We ran HSE06 on the Zr-Ti-Mo-Cr compound ZrTi₃Mo₆Cr₂ (R3m) (cell parameters taken from Hf₃ZrMo₆Cr₂) and found that its computed band gap is 0.00 eV.
We ran AM05 on P₂SbSeY₄ (P2/m) (cell parameters taken from Y₄AsP₂Se) and found that its computed band gap is 0.00 eV.
We ran HSE06 on CdMg₅SSe₃Te₂ (Pmm2) and found that its computed band gap is 0.61 eV.
We ran r²SCAN on Zn2Sb2O7 (C2/c) (on the lattice of Zn2V2O7) (remark: doubtful: two programs disagree under PBEsol) and found that its computed band gap is 1.39 eV.